Calculated properties

niobium- and nitrogen-doped tetragonal HfO2 (space group P42/nmc) with Nb on 3.12% of the cation sites and N on 1.56% of the anion sites, σ = 0, single SQS configuration, Hf31NbO63N by DFT-PBEsol (remark: not checked against measurements) => orientationally averaged ε∞ 5.28
m-ZrO2 (space group P21/c) with substitutional Al at 3.12% of cation sites and F at 1.56% of anion sites, σ = 0, single SQS configuration, Zr31AlO63F by DFT-HSE06 (remark: not checked against measurements) => orientationally averaged ε∞ 4.45
HfO2 in the tetragonal P42/nmc structure with Y replacing 6.25% of the cations, charge-balanced by vacancies on 1.56% of the O sites, in-plane cell vectors of the polar phase's (111) plane scaled by -2% biaxial strain, own orientation of lowest energy, one special quasi-random Hf30Y2O63 cell by DFT-r2SCAN (remark: not checked against measurements; the tetragonal cell is distorted, and is tetragonal only on average) => orientationally averaged ε∞ 4.60
ZrO2 in the tetragonal P42/nmc structure with Sc replacing 6.25% of the cations, charge-balanced by vacancies on 1.56% of the O sites, in-plane cell vectors of the polar phase's (111) plane scaled by 0% biaxial strain, own orientation of lowest energy, one special quasi-random Zr30Sc2O63 cell by r²SCAN+rVV10 (remark: not checked against measurements) => orientationally averaged ε∞ 5.06
monoclinic (P21/c) Hf0.5Zr0.5O2 with Bi on 18.8% of the cation sites and compensating vacancies on 4.69% of the O sites, stress-free, one quasi-random Hf13Zr13Bi6O61 cell by r²SCAN+rVV10 (remark: not checked against measurements) => orientationally averaged ε∞ 4.96
ytterbium-doped HfO2 in the polar Pca2_1 phase, Yb on 12.5% of cation sites with compensating V_O on 3.12% of O sites, σ = 0, single SQS configuration, Hf28Yb4O62 by DFT-HSE06 (remark: not checked against measurements) => orientationally averaged ε∞ 4.29
Hf0.5Zr0.5O2 in the tetragonal P42/nmc phase with 6.25% anion-site N substitution and compensating vacancies on 3.12% of the O sites, σ = 0, single SQS configuration, Hf16Zr16O58N4 by DFT-r2SCAN (remark: not checked against measurements; the tetragonal cell is distorted, and is tetragonal only on average; the cell is held, and may deform if free) => orientationally averaged ε∞ 5.10
Hf0.5Zr0.5O2 in the tetragonal P42/nmc structure with Ga replacing 12.5% of the cations, charge-balanced by vacancies on 3.12% of the O sites, in-plane cell vectors of the polar phase's (111) plane scaled by -2% biaxial strain, own orientation of lowest energy, one special quasi-random Hf14Zr14Ga4O62 cell by DFT (LDA) (remark: not checked against measurements; the tetragonal cell is distorted, and is tetragonal only on average) => orientationally averaged ε∞ 5.20
Si-doped m-Hf0.5Zr0.5O2 (P21/c), 3.12 cat% Si, σ = 0, single SQS configuration, Zr16Hf15SiO64 by DFT-HSE06 (remark: not checked against measurements) => orientationally averaged ε∞ 4.36
tetragonal (P42/nmc) Hf0.5Zr0.5O2 with Al on 6.25% of the cation sites and Ta on 6.25% of the cation sites, clamped to the polar phase's (001) plane at +2% biaxial strain, in its own lowest orientation, one quasi-random Hf14Zr14Al2Ta2O64 cell by DFT (LDA) (remark: not checked against measurements; the tetragonal cell is distorted, and is tetragonal only on average) => orientationally averaged ε∞ 5.17
Ge-substituted ZrO2 with the tetragonal P42/nmc structure and an Ge cation fraction of 6.25%, in-plane cell vectors of the polar phase's (001) plane scaled by -3% biaxial strain, own orientation of lowest energy, one special quasi-random Zr30Ge2O64 cell by r²SCAN+rVV10 (remark: not checked against measurements) => orientationally averaged ε∞ 5.00
Hf0.25Zr0.75O2 in the tetragonal P42/nmc structure with Sc replacing 6.25% of the cations, charge-balanced by vacancies on 1.56% of the O sites, σ = 0, single SQS configuration, Zr23Hf7Sc2O63 by DFT-HSE06 (remark: not checked against measurements) => orientationally averaged ε∞ 4.64
Hf0.5Zr0.5O2 in the tetragonal P42/nmc structure with Ba replacing 6.25% of the cations, charge-balanced by vacancies on 3.12% of the O sites, in-plane cell vectors of the polar phase's (001) plane scaled by +2% biaxial strain, own orientation of lowest energy, one special quasi-random Hf15Zr15Ba2O62 cell by DFT-PBEsol (remark: not checked against measurements; the tetragonal cell is distorted, and is tetragonal only on average) => orientationally averaged ε∞ 5.19
Ge-substituted HfO2 with the tetragonal P42/nmc structure and an Ge cation fraction of 18.8%, σ = 0, single SQS configuration, Hf26Ge6O64 by DFT (LDA) (remark: not checked against measurements; the tetragonal cell is distorted, and is tetragonal only on average) => orientationally averaged ε∞ 5.04
monoclinic (P21/c) HfO2 with Gd on 6.25% of the cation sites, Si on 3.12% of the cation sites and compensating vacancies on 1.56% of the O sites, stress-free, one quasi-random Hf29Gd2SiO63 cell by DFT (LDA) (remark: not checked against measurements) => orientationally averaged ε∞ 4.87
HfO2 in the monoclinic P21/c phase with cation-site fractions of 12.5% La and 6.25% Ce and a compensating O-site vacancy fraction of 3.12%, σ = 0, single SQS configuration, Hf26La4Ce2O62 by DFT-r2SCAN (remark: not checked against measurements) => orientationally averaged ε∞ 4.65
m-ZrO2 (space group P21/c) with substitutional V at 12.5% of cation sites and N at 6.25% of anion sites, σ = 0, single SQS configuration, Zr28V4O60N4 by DFT (LDA) (remark: not checked against measurements) => orientationally averaged ε∞ 5.75
Y/Mo co-doped tetragonal ZrO2 (P42/nmc) with 12.5% Y and 6.25% Mo on the cation sites, σ = 0, single SQS configuration, Zr26Y4Mo2O64 by DFT (LDA) (remark: not checked against measurements) => orientationally averaged ε∞ 5.59
monoclinic (P21/c) Hf0.5Zr0.5O2 with In on 18.8% of the cation sites and compensating vacancies on 4.69% of the O sites, stress-free, one quasi-random Hf13Zr13In6O61 cell by r²SCAN+rVV10 (remark: not checked against measurements) => orientationally averaged ε∞ 4.56
polar orthorhombic (Pca21) HfO2 with 50% Zr on the cation sites, the dopants filling adjacent cation planes in turn, normal to the b axis, Hf16Zr16O64 supercell, zero stress by DFT-r2SCAN (remark: not checked against measurements) => orientationally averaged ε∞ 4.88
La/Ta co-doped tetragonal Hf0.5Zr0.5O2 (P42/nmc) with 12.5% La and 12.5% Ta on the cation sites, σ = 0, single SQS configuration, Hf12Zr12La4Ta4O64 by DFT-HSE06 (remark: not checked against measurements; the tetragonal cell is distorted, and is tetragonal only on average) => orientationally averaged ε∞ 4.53
tetragonal (P42/nmc) ZrO2 with Al on 3.12% of the cation sites, Ga on 3.12% of the cation sites and compensating vacancies on 1.56% of the O sites, stress-free, one quasi-random Zr30AlGaO63 cell by DFT (LDA) (remark: not checked against measurements) => orientationally averaged ε∞ 5.47
Hf0.5Zr0.5O2 in the monoclinic P21/c phase with cation-site fractions of 3.12% Al and 3.12% Y and a compensating O-site vacancy fraction of 1.56%, σ = 0, single SQS configuration, Hf15Zr15AlYO63 by DFT-r2SCAN (remark: not checked against measurements) => orientationally averaged ε∞ 4.62
tetragonal (P42/nmc) HfO2 with Ce on 12.5% of the cation sites, clamped to the polar phase's (111) plane at 0% biaxial strain, in its own lowest orientation, one quasi-random Hf28Ce4O64 cell by DFT (LDA) (remark: not checked against measurements; the tetragonal cell is distorted, and is tetragonal only on average) => orientationally averaged ε∞ 5.57